formula, space group, case, method, remark, result
reaction Ir(acac)* + O* → Ir* + CH3C(O)2CHC(CH3)O* on Ir(211), -, acac: acetylacetonate, optB88-vdW//rev-vdW-DF2, this method puts whole depositions too far uphill, "surface reaction energy ΔE, each adsorbate in its own cell 1.04 eV"
clean Cu(111), -, "reaction Ru(EtCp)2 → C14H17Ru* + H* (by C-H scission; Ru(EtCp)2 = bis(ethylcyclopentadienyl)ruthenium) at a full inhibitor layer of CF3COOH (bound by CF3COOH → C2O2F3* + ½ H2; 6.1 per nm²), less one molecule per cell,, 1.48 nm² slab cell, gas phase at 10 Pa", transition-state theory on r2SCAN+rVV10, "not checked against measurements; assumes that the H is carried off; the adsorbed precursor is ionized, so this holds only at about one per cell; with estimated vibrations", "log10 of the net rate per site in s⁻¹ at 150 °C, ignoring competing reactions -4.5; log10 of the net rate per site in s⁻¹ at 250 °C, ignoring competing reactions -3.8; log10 of the net rate per site in s⁻¹ at 350 °C, ignoring competing reactions -3.2"
"C54-TiSi2 grain boundary (asymmetric, (1 1 -3)/(-1 2 0), 96° misorientation)", -, axes labelled so that a < b < c, RPBE, not checked against measurements; a lower structure may exist, grain-boundary energy γ_GB 1.36 J/m2
amorphous In-Ga-Zn oxide (In:Ga:Zn = 3:1:1), -, "In atom (bonded to 6 O; 3.33 Å from the defect) at an O vacancy holding one H (charge -1; as H on metal; the missing O was bonded to 3 In; nearest metals In at 1.8 Å, In at 1.9 Å, In at 2.1 Å, Ga at 3.5 Å and In at 3.7 Å)", HSE06 on r2SCAN geometries, "such values missed their lab check, which had only other elements; a learned potential made the glass; it may ionize in a larger cell; metals trap two of the electrons, and in HSE06 such forms are almost never as stable as charge +1", C_Q (e²qQ/h) of ¹¹⁵In -338 MHz
2×1-reconstructed clean Si(001), -, "reaction SiH2Cl2(g) → SiHCl2* + H* (dissociative adsorption; SiHCl2 goes to the Ge atom and H to the Si atom) at neighbouring atoms of two dimers in one row (bare Si and bare Ge), surface supercell of 2.36 nm²", r2SCAN+rVV10, not checked against measurements, E_ads of the unreacted molecule (negative = bound) -0.45 eV
interstitial H near the interface of amorphous HfO2 on monolayer WSe2, -, "0.4 Å into the monolayer WSe2 from interface 1, bonded to 1 O at charge +1, bonded to 1 Hf at charge -1", HISS, one site in one model; shallow levels aren't counted; its depth differs with its charge, stable charge state with the Fermi level at the VBM of monolayer WSe2 1 e; stable charge state with the Fermi level at the conduction band minimum of monolayer WSe2 -1 e
Al-substituted wurtzite Ga0.75Sc0.25N (25% cation-site substitution), -, "zero stress, one Ga24Sc12Al12N48 special quasirandom structure (SQS)", HSE06 on r2SCAN+rVV10 geometries, this method missed its lab check, calculated band gap (counting any defect levels) 4.13 eV
amorphous In-Ga-Zn oxide (In:Ga:Zn = 2:2:1), -, "O atom (of a hydroxyl; neighbours Ga at 1.89 Å (which has 4 O), In at 2.17 Å (6 O); H at 0.994 Å; 0.99 Å from the defect) at interstitial H (charge +1; as a hydroxyl; nearest metals Ga at 2.4 Å, In at 2.5 Å, Ga at 2.7 Å, Ga at 2.8 Å and In at 3.2 Å), 1 eV broadening, energy scale calibrated to ZnO's measured peak", r2SCAN with a full core hole, not checked against measurements; a learned potential made the glass, oxygen K-shell absorption cross-section σ at the spectrum's only peak 1.50 Mb
a Si dangling bond (backed by three O) near the interface of nitrided SiO2 on Si(110), -, "6.1 Å into the amorphous SiO2 from interface 1, total charge 0, reaction: Si• + H2 → Si-H + H", RPBE, one path at one site in one model; the same calculation in HSE06 missed its lab check, ΔE‡ (forward) 0.55 eV; reverse barrier 0.02 eV; ΔE = E_final − E_initial 0.53 eV
intermediate in the aqueous cleavage of the Ge-Ge bond of GeH2(GeH3)-GeH3 (a cluster model of germanium) by OH⁻ with N(CH3)4⁺, -, "3 further explicit waters, etchant at 1 mol/L, its parts already together, direct path with no adduct; at this point: with the bond broken and a new group on the center", ωB97M-V/SMD//B3LYP-D4, -, partial charge on the central Ge from IAO population analysis 0.67 e; IAO charge on the leaving Ge -0.40 e; Ge-O Wiberg bond order (new bond) 0.72
Cu substituting for Zr in amorphous ZrB2, -, site-averaged, RPBE on r2SCAN geometries, not checked against measurements; a learned potential made the glass; some hops end in hardly any well; sites were chosen for an easy hop of the host's atom, vacancy exchange barrier with a neighboring Zr vacancy 0.60 eV
amorphous HfO2 with 6.7 OH per nm², -, "reaction O-H* + SiH3Me → O-SiH2Me* + H2 (SiH3Me = methylsilane), 1.19 nm² cell", ωB97M-V//r2SCAN+rVV10, not checked against measurements; one patch of a glass that a learned potential made; other bonds change too, "reaction energy to the adsorbed products, relative to the separated reactants -0.68 eV; ΔE_rxn (separated reactants → separated products) -0.60 eV; byproduct desorption energy, E_des 0.08 eV"
gaseous ZnEtPh, -, name: ethyl(phenyl)zinc, ωB97M-V//ωB97X-D3(BJ), -, C 2p component of the MO emptied upon vertical ionization 98 %; √⟨r²⟩ of the orbital emptied upon vertical ionization 1.8 angstrom
gas-phase reaction SiF3Br → SiF2Br + F, -, -, a collision-limit estimate on ωB97M-V//PBE0-D3(BJ), not checked against measurements, "maximum possible log10 k∞ at 200 °C, k∞ in s⁻¹ -55.0; maximum possible log10 k∞ at 300 °C, k∞ in s⁻¹ -42.3; maximum possible log10 k∞ at 400 °C, k∞ in s⁻¹ -33.3"
hafnium monovacancy on the mixed aluminum–hafnium termination of CrB-type HfAl(001), -, ideal truncation of the bulk crystal, RPBE, the same calculation in r2SCAN missed its lab check on pure metals' adatoms; its lowest form is Al vacancy plus Al on Hf's site; this ideal face wouldn't be stable in equilibrium, "hopping barrier along [100] 1.53 eV; diffusion activation energy parallel to [100], including the defect formation energy, for the stoichiometric crystal at 300 °C 2.22 eV; E_saddle (along [100], relative to the unreconstructed defect) 1.22 eV"
β-Si3N4, -, "O_N, isotropic average, 1 × 10²⁰ cm⁻³ defects of charge +1 at the N(2c) site on the C_3 axis, excluding scattering by free carriers", r2SCAN + T-matrix and Boltzmann transport, this method missed its lab check on dopants that give free carriers; the defect's scattering is probably a little low; this method makes the pure crystal's conductivity far too high; a defect's relative effect may be much too large, phonon thermal conductivity degradation (T = 300 K) 8.8 %
gas-phase reaction Ge(NEt2)2 → GeH(NEt2) + EtN=CHMe, -, -, transition-state theory on ωB97M-V//PBE0-D3(BJ), not checked against measurements, log10 of the high-pressure-limit rate constant in s⁻¹ at 200 °C -1.8; log10 of the high-pressure-limit rate constant in s⁻¹ at 300 °C 0.9; log10 of the high-pressure-limit rate constant in s⁻¹ at 400 °C 2.8
orthorhombic Hf0.5Zr0.5O2 between W(001) electrodes with 6.0 more O per nm², -, W atom (bonded to 1 O at 1.85 Å and 7 W at 2.66 to 3.20 Å; in the electrode's outer plane that the polarization points away from) in a stack, r2SCAN, "one small model of the interface; the stack has a lower, rebuilt form", net atomic charge of W from Bader analysis of the ground state 0.71 e
amorphous Al2O3 at 7.2 OH per nm² with surface O-WCl4* formed via O-H* + WCl5 → O-WCl4* + HCl, -, "reaction WCl4* + H2 → WHCl3* + HCl, supercell area of 1.11 nm²", r2SCAN+rVV10, one patch of a glass that a learned potential made; the precursor's own reaction is doubtful; the slab has a lower form, H–Cl separation at the saddle point for the bond that forms 1.66 angstrom; W–H separation at the saddle point for the bond that forms 1.87 angstrom; interatomic H–H distance at the TS for a bond that breaks 0.91 angstrom; d_TS(W–Cl) of the bond cleaved in the reaction 3.15 angstrom; minimum possible magnitude of the transition state's imaginary frequency 199 cm^-1; ZPE correction to E_TS (reference: separated reactants) 0.13 eV
gas-phase dissociative ionization e⁻ + AlMe(OH)2 → Al(OH)2⁺ + CH3 + 2 e⁻, -, -, r2SCAN-D4//ωB97X-D3(BJ), not checked against measurements; a structure keeps a stray imaginary mode, thermochemical reaction threshold ΔE(0 K) 10.71 eV
Ti2PbC, P63/mmc, "averaged over orientations, single crystal with fully diffuse surfaces", r2SCAN+SOC + a Boltzmann size-effect model, not checked against measurements; its bulk resistivity comes from a calculation that missed its lab check, resistivity at 295 K for a film thickness of 5 nm 72.7 micro-ohm cm; resistivity at 295 K for a film thickness of 10 nm 58.6 micro-ohm cm; resistivity at 295 K for a film thickness of 20 nm 51.3 micro-ohm cm; resistivity at 295 K for a film thickness of 50 nm 47.2 micro-ohm cm
gas-phase reaction MoCl4(NMe2) → MoCl4 + NMe2, -, -, a collision-limit estimate on ωB97M(2)//PBE0-D3(BJ), not checked against measurements, "maximum possible log10 k∞ at 200 °C, k∞ in s⁻¹ -2.8; maximum possible log10 k∞ at 300 °C, k∞ in s⁻¹ 0.9; maximum possible log10 k∞ at 400 °C, k∞ in s⁻¹ 3.4"
aqueous H2O2 oxidation of the Ge–H bond in the SiGe model cluster Ge(SiH3)2F–H, -, "3 additional explicit water molecules, 1 M etchant, stepwise oxidation", ωB97M-V/C-PCM//B3LYP-D4, "this method missed its lab check; probably too high, as this functional overestimates saddles with a long O-O bond", "Gibbs energy of the second transition state relative to the separated reactants (Ge-O forms, H-O forms, Ge-H breaks and O-O breaks, 25 °C) 142.8 kJ/mol"
perovskite BaSnO3, -, "(111) film at +2% biaxial strain, space group R-3c, pseudocubic axes a ≤ b ≤ c", LDA, the same calculation in PBEsol on the r2SCAN+rVV10 structure missed its lab check; functionals give different space groups, "clamped-ion permittivity ε_∞,a 5.01; relative permittivity at optical frequencies for E ∥ b 5.01; optical-frequency dielectric constant for E ∥ c 5.05"
clean Ru(0001), -, "reaction [C2H3O2]* + RuCpEt(CO)2 → [C2H3O2]Ru(C5H5)Et(CO)* + CO (RuCpEt(CO)2 = dicarbonyl(cyclopentadienyl)(ethyl)ruthenium) at a full inhibitor layer of acetic acid (bound by AcOH → C2H3O2* + ½ H2; 7.6 per nm²), supercell area of 1.57 nm²", rev-vdW-DF2//r2SCAN+rVV10, not checked against measurements; a higher saddle may lie on the way; an unconfirmed saddle, E_TS relative to the separated reactants 2.72 eV; energy barrier with respect to the adsorbed state 3.12 eV
a-In–Ga–Zn–O with cation ratio In:Ga:Zn = 2:1:3, -, "O atom (bonded to 2 In, 1 Ga and 1 Zn; 3.38 Å from the defect) at interstitial H (charge -1; as H on metal; nearest metals In at 1.7 Å, Ga at 2.6 Å, Zn at 2.7 Å, Ga at 2.8 Å and Zn at 3.1 Å)", r2SCAN, "not checked against measurements; a learned potential made the glass; usually not the lowest form at this charge; includes a lasting rearrangement of the glass; without the cell's charged background, about 0.2 eV higher per unit of positive charge; with the core hole its sign may differ", "initial-state O 1s core-level binding energy shift relative to the O average in the defect-free film -0.06 eV; O 1s binding energy shift without final-state effects, relative to the same atom in the absence of the defect -0.02 eV"
"methylated amorphous SiO2 (a model of SiOCH), with 2.8 Si-CH3 and 1.4 OH per nm²", -, "pentakis(dimethylamido)tantalum adsorbed on a full inhibitor layer of (dimethylamino)trimethylsilane (bound by SiMe3(NMe2) + H* → SiC3H9* + C2H7N; 0.7 per nm²), 1.45 nm² cell", transition-state theory on ωB97M-V//r2SCAN+rVV10, not checked against measurements; one patch of a glass that a learned potential made; the slab may have a lower form; with estimated vibrations, decadic logarithm of the molecular desorption rate constant in s⁻¹ at 150 °C 9.9; decadic logarithm of the molecular desorption rate constant in s⁻¹ at 250 °C 11.8; decadic logarithm of the molecular desorption rate constant in s⁻¹ at 350 °C 13.0
Cu4O3, Fddd, -, optB88-vdW//rev-vdW-DF2, not checked against measurements; open d shells are described poorly without a U, "free energy of formation at 200 °C from solid copper and O2 gas at 1 bar, with harmonic phonons -0.467 eV per atom; free energy of formation at 300 °C from solid copper and O2 gas at 1 bar, with harmonic phonons -0.430 eV per atom; free energy of formation at 400 °C from solid copper and O2 gas at 1 bar, with harmonic phonons -0.394 eV per atom"
gas-phase dissociative ionization e⁻ + RhCp(PF3) → RhCp⁺ + PF3 + 2 e⁻, -, -, PBE0-D3(BJ)//ωB97X-D3(BJ), not checked against measurements; a ground state's spin is unsure, thermochemical reaction threshold ΔE(0 K) 8.47 eV
dissociation step *RhCl(PF3)2 → *RhCl(PF3) + *PF3 on Cl/Rh(111) with 6.4 Cl atoms per nm² already on the surface, -, slab area 1.57 × 10⁻¹⁴ cm² per cell, harmonic transition-state theory on optB88-vdW//rev-vdW-DF2, "the same calculation in rev-vdW-DF2 missed its lab check on clean surfaces' barriers; the saddle has no imaginary mode on a rigid slab; the saddle is mainly another motion than the bond's breaking; may be too fast, as any rise to the separated fragments isn't counted", "log10(k_1/s⁻¹), forward step, T = 200 °C 0.5; log10(k_1/s⁻¹), forward step, T = 300 °C 2.7; log10(k_1/s⁻¹), forward step, T = 400 °C 4.3"
amorphous InGaZnO4 with 6.9 OH groups/nm², -, "surface Zn atom (bonded to 4 O; 0.8 Å below the adsorbate-free surface's top heavy atom) beside intact adsorbed MgCp2, adsorbed at a surface density of 0.86 × 10¹⁴ per cm²", HSE06 ΔSCF on r2SCAN+rVV10 geometries, "its lab check passed, but had no case like this; one small patch, and a learned potential made the glass; the surface is metastable, as it has a lower form; partly dissociated, with a bond stretched by over 18%; a bond of the surface opens", Zn 2p3/2 binding energy shift relative to the substrate peak 0.34 eV
gaseous Nb(NtBu)H2, -, name: (tert-butylimido)dihydridoniobium, ωB97X-D3(BJ), -, zero-point energy 3.780 eV